compound & symmetry & theory & result \\
\hline
Hg4Te3Se & #215 & Stillinger-Weber (force field) & V/N 32.2 A^3/atom \\
TaGe2Sb & P3m1 & rev-vdW-DF2 & computed electronic band gap 0.00 eV \\